Q: What does PBEsol give for K2CdSiSe4 (I-42m)?
A: The harmonic mean of the directional hole effective masses is 1.217 m_e.

Task: estimate the rVV10 result for F7 P1 Si1 (P-1, No. 2) (remark: doubtful).
Answer: harmonic mean of the directional hole effective masses 8.952 m_e

Q: What does LAK give for Bi1 La1 O6 Sn2 (R-3, No. 148) (same cell size and shape as LaSn₂TaO₆)?
A: The harmonic mean of the directional hole effective masses is 1.406 m_e.

Task: estimate the r2SCAN+D3(BJ) result for HfTeHI (R3m) (+2.25% shear strain between [1-100] and [0001]).
Answer: harmonic mean of the directional hole effective masses 0.599 m_e, strain energy 0.382 meV per atom and τ_shear 0.249 GPa

Task: estimate the MGGAC result for Br6 Cs1 I1 (P-1, No. 2) (remark: doubtful).
Answer: harmonic mean of the directional hole effective masses 1.405 m_e

Q: What does LDA+SOC give for BeBr2 (Ibam) (remark: doubtful)?
A: The harmonic mean of the directional hole effective masses is 0.990 m_e.

Q: What does GLLB-SC give for CsBe4As3 (P4/mmm) (+1.5% uniaxial strain along [001])?
A: The harmonic mean of the directional hole effective masses is 0.311 m_e.

Task: estimate the revTPSS result for AlB2N3 (C2/m) (remark: doubtful).
Answer: harmonic mean of the directional hole effective masses 1.012 m_e

Q: What does PBEsol give for As2 Cd1 Co1 Mg1 O8 (P1, No. 1) (biaxial ε∥ = +1.6%, (001) plane) (remark: doubtful)?
A: The harmonic mean of the directional hole effective masses is 5.628 m_e.

Q: What does r2SCAN+D4 give for C₈H₁₈As₂O₄ (C2/m, No. 12) (remark: doubtful)?
A: The harmonic mean of the directional hole effective masses is 4.224 m_e.

Task: estimate the PBEsol result for Ag2 Se2 Si1 Te2 Zn1 (C2, No. 5) (remark: doubtful: the gap is so narrow that the bands may be inverted).
Answer: harmonic mean of the directional hole effective masses 0.351 m_e

Q: What does r2SCAN+D3(BJ) give for C₄H₆N₆O₃ (C2/c, No. 15) (at 1 gigapascals) (remark: doubtful)?
A: The harmonic mean of the directional hole effective masses is 4.112 m_e.

Q: What does HSE06+D3(BJ) give for C₉H₅N (P-1, No. 2) (at 2 gigapascals) (remark: doubtful)?
A: The harmonic mean of the directional hole effective masses is 2.675 m_e.

Task: estimate the r2SCAN+rVV10 result for Pt3 S8 Ti1 (C2/m, No. 12).
Answer: harmonic mean of the directional hole effective masses 1.359 m_e

Q: What does PBEsol give for As2 Ga2 In1 P1 (Imm2, No. 44)?
A: The harmonic mean of the directional hole effective masses is 0.083 m_e.

Q: What does PBEsol give for Li1 Lu1 Ni1 Si1 (F-43m, No. 216)?
A: The harmonic mean of the directional hole effective masses is 0.349 m_e, the polycrystalline shear modulus in the Voigt-Reuss-Hill approximation is 63.58 GPa, the isotropic Young's modulus in the Voigt–Reuss–Hill (VRH) scheme is 160.5 GPa, the elastic stiffness coefficient c11 is 191.7 GPa and the elastic stiffness coefficient c12 is 72.61 GPa.

Q: What does r2SCAN give for Pb4SrTe5 (R-3m) (-1.6% biaxial strain in the (0001) plane)?
A: The harmonic mean of the directional hole effective masses is 0.183 m_e, the strain energy is 3.520 meV per atom and the average in-plane stress (σxx + σyy)/2 (tensile > 0) is -0.990 GPa.

Task: estimate the r2SCAN+D3(BJ) result for Al1 As1 S1 Si1 (P3m1, No. 156) (biaxial ε∥ = +0.5%, (0001) plane).
Answer: harmonic mean of the directional hole effective masses 0.489 m_e, 50th-percentile optical transition energy 5.139 eV, strain energy 0.537 meV per atom and average in-plane stress (σxx + σyy)/2 (tensile > 0) 0.790 GPa

Q: What does r2SCAN give for SrGaAlSe4 (P4/nbm)?
A: The harmonic mean of the directional hole effective masses is 0.736 m_e.

Q: What does WC give for spinel Mg₂GeO₄ (at 5 gigapascals) (remark: doubtful)?
A: The harmonic mean of the directional hole effective masses is 0.883 m_e.

Task: estimate the r2SCAN result for Al1 Na1 Se2 (I-42d, No. 122) (same cell size and shape as AgAlSe₂).
Answer: harmonic mean of the directional hole effective masses 1.714 m_e

Q: What does PBEsol give for Br1 Cl3 Ga1 Na1 (P1, No. 1)?
A: The harmonic mean of the directional hole effective masses is 1.988 m_e, the polycrystalline shear modulus in the Voigt-Reuss-Hill approximation is 2.85 GPa, the isotropic Young's modulus in the Voigt–Reuss–Hill (VRH) scheme is 7.46 GPa, the νH is 0.311 and the longitudinal wave velocity of the polycrystalline aggregate is 1.999 km/s.

Q: What does SCAN give for Li2TlAsS4 (I-42m) (+1% biaxial strain in the (100) plane) (remark: doubtful)?
A: The harmonic mean of the directional hole effective masses is 0.552 m_e.

Q: What does HSE06 give for Rb3AlF6 (I4/mmm) (on the lattice of Cs3AlF6) (remark: doubtful)?
A: The harmonic mean of the directional hole effective masses is 8.527 m_e.

Task: estimate the mTASK result for As1 Be1 P1 Rb4 (R3m, No. 160).
Answer: harmonic mean of the directional hole effective masses 2.733 m_e

Q: What does PBEsol give for Cd4 O1 S3 (Pmn2₁, No. 31)?
A: The harmonic mean of the directional hole effective masses is 0.277 m_e.

Task: estimate the mTASK result for Al1 Mg2 Na1 S3 Se1 (Cm, No. 8) ((010) biaxial strain, ε∥ = +2%, ε⊥ = 0) (remark: doubtful).
Answer: harmonic mean of the directional hole effective masses 2.643 m_e

Task: estimate the HSE06 result for C9 Fe3 O9 Te2 (P-1, No. 2) (remark: doubtful).
Answer: harmonic mean of the directional hole effective masses 3.091 m_e

Task: estimate the SCAN result for Br6 Ge1 Sr1 (R-3m, No. 166).
Answer: harmonic mean of the directional hole effective masses 2.340 m_e

Q: What does PBEsol give for Al1 K1 S1 Se1 (P-1, No. 2) (43% unlike-species pairs, P-1 ordering)?
A: The harmonic mean of the directional hole effective masses is 1.171 m_e and the configurational energy (C2 ordering taken as zero) is -1.189 meV per atom.

Q: What does OFR2 give for K2 Mg1 S4 Sn1 (P-42m, No. 111) (remark: doubtful)?
A: The harmonic mean of the directional hole effective masses is 1.944 m_e.

Task: estimate the r2SCAN+D4 result for C₆H₄ClNO (P2₁, No. 4) ((100) biaxial strain, ε∥ = +2%, ε⊥ = 0) (remark: doubtful).
Answer: harmonic mean of the directional hole effective masses 3.633 m_e